Within r2SCAN, the yttrium rhodium silver carbide Y$_2$RhAgC (space group P4/mmm, no. 123) is found to have an interband imaginary permittivity ε″ at 0.5 eV of 47, an interband imaginary permittivity ε″ at 0.75 eV of 23, an interband imaginary permittivity ε″ at 1 eV of 20, an interband imaginary permittivity ε″ at 1.25 eV of 17, an interband imaginary permittivity ε″ at 1.5 eV of 14 and an interband imaginary permittivity ε″ at 2 eV of 12. Within r2SCAN, Sc5P4O (space group I4) is found to have an interband imaginary permittivity ε″ at 3 eV of 11 and an interband imaginary permittivity ε″ at 5 eV of 8.4. Within r2SCAN, NiPd$_3$ intermetallic (space group Pm-3m, no. 221) is found to have an interband imaginary permittivity ε″ at 3 eV of 10 and an interband imaginary permittivity ε″ at 5 eV of 4.7. Within r2SCAN, the titanium rhodium aluminum nitride Ti$_3$RhAl$_2$N (space group Fd-3m, no. 227) is found to have an interband imaginary permittivity ε″ at 0.5 eV of 98, an interband imaginary permittivity ε″ at 0.75 eV of 56, an interband imaginary permittivity ε″ at 1 eV of 37, an interband imaginary permittivity ε″ at 1.25 eV of 27, an interband imaginary permittivity ε″ at 1.5 eV of 27 and an interband imaginary permittivity ε″ at 2 eV of 16. SrLaMg2Ru (space group P4/mmm) was studied in r2SCAN, where its interband imaginary permittivity ε″ at 3 eV equals 9.9 and its interband imaginary permittivity ε″ at 5 eV equals 4.5. ScFe3C (space group Pm-3m) was studied in r2SCAN, where its interband imaginary permittivity ε″ at 0.5 eV equals 69, its interband imaginary permittivity ε″ at 0.75 eV equals 27, its interband imaginary permittivity ε″ at 1 eV equals 18, its interband imaginary permittivity ε″ at 1.25 eV equals 17, its interband imaginary permittivity ε″ at 1.5 eV equals 15 and its interband imaginary permittivity ε″ at 2 eV equals 15. Within r2SCAN, La$_2$Ni$_7$Al$_3$ intermetallic (space group P2/m, no. 10) is found to have an interband imaginary permittivity ε″ at 3 eV of 10 and an interband imaginary permittivity ε″ at 5 eV of 7.8. Within r2SCAN, Ru$_3$PtAl$_4$ intermetallic (space group R-3m, no. 166) is found to have an interband imaginary permittivity ε″ at 3 eV of 11 and an interband imaginary permittivity ε″ at 5 eV of 6.9. Within r2SCAN, Ba4SrSb3O12 (space group Im-3m) is found to have an interband imaginary permittivity ε″ at 0.5 eV of 0.04, an interband imaginary permittivity ε″ at 0.75 eV of 0.09, an interband imaginary permittivity ε″ at 1 eV of 0.07, an interband imaginary permittivity ε″ at 1.25 eV of 0.05, an interband imaginary permittivity ε″ at 1.5 eV of 0.04 and an interband imaginary permittivity ε″ at 2 eV of 0.11. the strontium calcium nickel silicide SrCaNiSi (space group R3m, no. 160) was studied in r2SCAN+rVV10, where its interband imaginary permittivity ε″ at 3 eV equals 3.8 and its interband imaginary permittivity ε″ at 5 eV equals 4.5. ordered YIn$_{2.5}$Ga$_{0.5}$ (space group Pbam, no. 55) was studied in r2SCAN, where its interband imaginary permittivity ε″ at 0.5 eV equals 66, its interband imaginary permittivity ε″ at 0.75 eV equals 27, its interband imaginary permittivity ε″ at 1 eV equals 37, its interband imaginary permittivity ε″ at 1.25 eV equals 41, its interband imaginary permittivity ε″ at 1.5 eV equals 38 and its interband imaginary permittivity ε″ at 2 eV equals 28. Within r2SCAN, Y$_2$TiPt$_9$ intermetallic (space group P4/mmm, no. 123) is found to have an interband imaginary permittivity ε″ at 3 eV of 23 and an interband imaginary permittivity ε″ at 5 eV of 9.8. the lithium beryllium boride LiBeB$_{14}$ (space group Imma, no. 74) was studied in r2SCAN, where its interband imaginary permittivity ε″ at 0.5 eV equals 28, its interband imaginary permittivity ε″ at 0.75 eV equals 14, its interband imaginary permittivity ε″ at 1 eV equals 9.5, its interband imaginary permittivity ε″ at 1.25 eV equals 7.4, its interband imaginary permittivity ε″ at 1.5 eV equals 5.4 and its interband imaginary permittivity ε″ at 2 eV equals 2.4. Within r2SCAN, the magnesium palladium antimonide Mg$_2$Pd$_3$Sb$_2$ (space group R3m, no. 160) is found to have an interband imaginary permittivity ε″ at 0.5 eV of 46, an interband imaginary permittivity ε″ at 0.75 eV of 23, an interband imaginary permittivity ε″ at 1 eV of 14, an interband imaginary permittivity ε″ at 1.25 eV of 9.4, an interband imaginary permittivity ε″ at 1.5 eV of 5.7 and an interband imaginary permittivity ε″ at 2 eV of 5.2. HfPtCu intermetallic (space group I4mm, no. 107) was studied in r2SCAN, where its interband imaginary permittivity ε″ at 3 eV equals 12 and its interband imaginary permittivity ε″ at 5 eV equals 14. EuGa$_4$ intermetallic (space group I4/mmm, no. 139) was studied in r2SCAN, where its interband imaginary permittivity ε″ at 3 eV equals 23 and its interband imaginary permittivity ε″ at 5 eV equals 6.4.